DFT results

Within DFT-LDA, FeIn₄MnO₈ (F4̄3m) (remark: not the ground state; doubtful: it includes the strain energy of another functional's geometry) is found to have an energy of mixing from FeIn2O4 and MnIn2O4 in the Fd-3m structure of 2.715 meV/atom.